Calculations on Pb₅SSe₄ in P-1 with SCAN0 yield a calculated band gap of 1.55 eV. Calculations on VPd₂Ag in P4/mmm with rVV10 yield a density of states within about 0.2 eV of the Fermi energy of 0.958 states/eV per atom and a mean Fermi velocity ⟨vF⟩ of 3.292 10⁵ m/s.